[r2SCAN+rVV10] clean W(110), reaction HfCp(NMe2)3 → C11H22HfN3* + H* (by C-H scission; HfCp(NMe2)3 = (cyclopentadienyl)tris(dimethylamido)hafnium) at a full inhibitor layer of benzaldehyde (bound by benzaldehyde → C7H5O* + ½ H2; 2.0 per nm²), less one molecule per cell,, 1.48 nm² supercell (remark: an unconfirmed saddle): Bader charge of the reacting W atom at the transition state = 0.38 e, Bader charge of the reacting C atom at the transition state = -0.56 e, Bader charge of the reacting H atom at the transition state = -0.15 e